First-principles data

[r2SCAN on r2SCAN+rVV10 geometries] pristine GaAs (110) facet, C atom (bonded to 2 H, C and Ga; C-C 1.53 Å, C-Ga 2.06 Å) of intact adsorbed GaEt3, coverage 0.74 per nm² (remark: at best metastable, as a reacted form is lower): ground-state Bader charge of C = -0.36 e, Bader atomic charge q(C) in the core-hole final state, hole charge counted = -1.23 e, Bader electron gain ΔN of the adsorbate in response to core ionization (overestimates the transferred charge) = 0.27